formula & system & theory & mean length of the Si-Mo bonds to the surface [Å] & mean length of the C-Mo bonds to the surface [Å] & mean length of the N-Mo bonds to the surface [Å] & mean Bader charge of a molecule's largest adsorbed fragment [e] & change in the cell's dipole moment from the uninhibited surface (positive if its positive end points outward) [e Å] \\
\hline
bare (110) face of molybdenum & inhibitor layer of (dimethylamino)trimethylsilane (bound by SiMe3(NMe2) → SiC5H14N* + ½ H2), 1.54 nm² supercell, coverage of 0.7 molecules/nm² & r2SCAN+rVV10 & 3.17 & 2.38 & 2.38 & -0.61 & 0.82 \\